First-principles data

With DFT-HSE06, we obtain for rhombohedral double perovskite Ba$_2$LaIrO$_6$ (+1.2% biaxial strain in the (0001) plane) a magnetic moment per atom of 0.2 Bohr magnetons per atom.